Calculated properties

r2SCAN meta-GGA run on Ta2NbGaN in Cmc21, No. 36 finished: theoretical band gap = 0.0 eV
r2SCAN meta-GGA run on ordered Hf0.5Ti0.5Si2 in F222, No. 22, neutral V_{Hf}, 36-atom cell, from the pure elements finished: formation energy = 4.0 eV
GFN1-xTB (tight binding) run on Ge4Si9C in Cm, No. 8 finished: volume = 21 Å³/atom
MACE-MPA-0 (machine-learned potential) run on fluorite plutonium(IV) oxide, neutral H_{i}, 24-atom cell, O-rich finished: formation energy = 1.1 eV
r2SCAN+D4+SOC run on K2AgAuTe2(11-20) surface in P-6m2, No. 187, 4.7 Å film finished: electron affinity = 2.0 eV
PET-OMAD-S (machine-learned potential) run on Sr2IrCu3Ga4 in P-4m2, neutral Cu vacancy (4-fold site), 30-atom cell, from the pure elements finished: formation energy = 0.4 eV
r2SCAN meta-GGA run on MgHgS2 in P1, Zn substituting for Mg (site 1 of 2), 1 in 8 finished: lattice constant a = 4.096 Å, lattice constant b = 7.036 Å, lattice constant c = 7.079 Å, mean distance from the doped site to its 4 nearest neighbours = 2.352 Å, change in volume per atom = -0.900 %
HSE03 run on 2H-TaS2 in P63/mmc, Cl substituting for S, 1 in 16 (remark: doubtful: the cells may differ in a second way, such as a distortion that only some of them made, so their differences needn't come from the stated change) finished: density of states within about 0.4 eV of the Fermi level = 0.411 states/eV per atom
HSE06 hybrid DFT run on Zr6MoAg in C2/m, No. 12, W_{Mo}, 1 in 4 finished: density of states within about 0.4 eV of the Fermi level = 0.841 states/eV per atom
HSE06 hybrid DFT run on AgAlS2O8 in C2/m, No. 12 finished: volume = 13 Å³/atom
DFT (PBEsol) run on B2 PdAl, Ni_{Pd}, 1 in 16 finished: density of states within about 0.4 eV of the Fermi level = 0.343 states/eV per atom
DFT (PBEsol) run on ScPS4, Ti substituting for Sc in a sheet, 1 in 6 finished: ionization potential = 5.0 eV
r2SCAN meta-GGA run on WPtAl in I-4m2, No. 119, neutral V_{Al} (next to 4 Al, 4 Pt and 4 W), 24-atom cell finished: mean outward shift of the defect site's first shell of neighbours = -0.035 Å, largest shift of a host atom = 0.173 Å
DFT-LDA run on BaIrRhB2 in I-4m2, neutral H interstitial, 25-atom cell, from the pure elements (remark: doubtful: it includes the strain energy of another functional's geometry) finished: formation energy = -0.9 eV
DFT-LDA run on half-Heusler MgCuSb in F-43m, neutral Mg vacancy, 24-atom cell finished: density of states within about 0.4 eV of the Fermi level = 0.229 states/eV per atom
DFT (PBEsol) run on CaSc4Zn5(101) surface in P4/mmm, No. 123, 9.9 Å film finished: theoretical band gap = 0.0 eV